[SCAN+rVV10] Ba₃Ge₄ [Immm, orthorhombic]: density of electronic states g(E) within roughly 0.2 eV on either side of the Fermi level = 0.511 states/eV per atom
[WC] Li [I4/mmm, tetragonal]: density of electronic states g(E) within roughly 0.2 eV on either side of the Fermi level = 0.496 states/eV per atom, average electron speed at the Fermi level = 7.992 10⁵ m/s